Compound & Case & Theory & Remark & Initial-state Ga 1s binding-energy shift (relative to its element's mean in the defect-free film) [eV] & Initial-state Ga 1s binding-energy shift (relative to the same atom without the defect) [eV] \\
\hline
a-InGaZnO4 at a low density of 5.24 g/cm³ & Ga atom (bonded to 4 O; 2.60 Å from the defect) at interstitial H (charge -1; as a hydroxyl; nearest metals Zn at 2.4 Å, Ga at 2.6 Å, In at 2.6 Å, In at 2.7 Å and Ga at 2.9 Å) & DFT-r2SCAN & not checked against measurements; a learned potential made the glass; metals trap two of the electrons, and in HSE06 such forms are almost never as stable as charge +1; without the cell's charged background, about 0.2 eV higher per unit of positive charge; with the core hole its sign may differ & 0.12 & 0.19 \\